Simulation summary

PET-OMat-S (machine-learned potential) predicts that SrPt2Zn3 [C2/m] has a volume of 20 Å³ per atom. MACE-MPA-0 (machine-learned potential) predicts that GaAl4PAs4 [R3m] has a volume of 23 Å³ per atom.